Calculated properties

crystal & space group & case & functional & remark & result \\
\hline
pentatitanium trisilicide & P63/mcm & F bound to the Si vacancy, F in 3-fold Ti coordination & PBEsol on rescaled r²SCAN geometries & not checked against measurements & Eb of interstitial F to the vacancy (no ZPE, Eb > 0 for attraction) 0.19 eV; energy released when the vacancy captures an interstitial F atom (positive if exothermic, with r²SCAN zero-point correction) 0.19 eV \\
Ni2Al3 & P-3m1 & F bound to the Ni vacancy, F in 2-fold Al coordination & DFT-r2SCAN & not checked against measurements & Eb of interstitial F to the vacancy (no ZPE, Eb > 0 for attraction) 1.07 eV; vacancy trapping energy of interstitial fluorine with zero-point correction (positive when trapping is favorable) 1.08 eV \\